Within r2SCAN+rVV10, orthorhombic Pd3Pb3Bi4 (Cmcm) is found to have a bulk modulus of 72 GPa.
trigonal Ni23OsO24 (P-3m1) was studied in r2SCAN+U, where its bulk modulus equals 214 GPa.
Within PBEsol, SrHfZrOs3PtAl2 (Pmmn) is found to have a bulk modulus of 109 GPa.
Within r2SCAN+U, monoclinic ZnFe5O9 (P2_1/c) is found to have a bulk modulus of 199 GPa.
Within r2SCAN+rVV10, BiSc2SbO8 (P2/c) is found to have a bulk modulus of 168 GPa.
orthorhombic K2Hg3S4 (Pbcn) was studied in r2SCAN+rVV10, where its bulk modulus equals 30 GPa.
hexagonal ScTaN2 (P6_3/mmc) was studied in r2SCAN, where its bulk modulus equals 293 GPa.
Within r2SCAN+rVV10, PtSn3O8 (Pmn21) is found to have a bulk modulus of 216 GPa.
Within r2SCAN, monoclinic ScSeS (P2_1/c) is found to have a bulk modulus of 81 GPa.
Within r2SCAN, tetragonal KPb7Mo8O32 (I-4) is found to have a bulk modulus of 69 GPa.
triclinic Mn15Co21Zn2 (P-1) was studied in r2SCAN, where its bulk modulus equals 152 GPa.
Within r2SCAN+U, tetragonal MnSn2O6 (P4_2/mnm) is found to have a bulk modulus of 216 GPa.